Ge monovacancy near the interface between GeO2 and Ge(001), 0.9 Å into the Ge from interface 1, at a site bonded to 2 Ge + 2 O; hybrid DFT (HSE06) (remark: one site in one model; shallow levels aren't counted; the defect moves or rebonds away from this site; includes a wider rearrangement of the stack); single stable charge state over the full range of EF in the Ge gap 0.00 e